Computed values

- ferroelectric orthorhombic hafnium(IV) oxide, substitutional La impurity at the Hf site neighboring a substitutional Y impurity at the Hf site (La_Hf–Y_Hf): HSE06 (remark: the host may rearrange around La_Hf–Y_Hf(+1)) total magnetization for charge state q = +1 1 μ_B